Computed values

rev-vdW-DF2 run on Ru(hfac)(CO) adsorbed on Ru(0001), hfac: hexafluoroacetylacetonate finished: nearest-neighbor distance from adsorbate Ru to surface Ru = 2.36 Å, minimum bond length from adsorbed-species carbon to surface ruthenium = 2.00 Å, minimum bond length from adsorbed-species oxygen to surface ruthenium = 2.16 Å, r(Ru–C) within the adsorbate = 2.06 Å, d_max(C-O) within the adsorbate = 1.39 Å, r(Ru–O) within the adsorbate = 1.97 Å